Simulation summary

Formula; Case; Theory; Remark; Log10 of the uptake rate on Ru(0001) over that on SiO2 (250 °C); Log10 of the uptake rate on Ru(0001) over that on SiO2 (350 °C)
bare Ru(0001) surface relative to amorphous SiO2 with 4.1 OH nm⁻²; "initial uptake of tricarbonyl(1,3-cyclohexadiene)ruthenium after the inhibitor trimethoxy(propyl)silane (100 Pa; a full layer wherever it stays), precursor partial pressure 10 Pa"; transition-state theory on optB88-vdW//r2SCAN+rVV10 (no better than guessing on published processes); "r2SCAN+rVV10 missed its lab check on sticking probabilities; first steps on ideal surfaces, not a film's selectivity; one patch of a glass that a learned potential made; the slab has a lower form; this approach missed its lab check on selectivity; uptake on Ru(0001) is rough; uptake on SiO2 may be too low"; 3.2; 2.4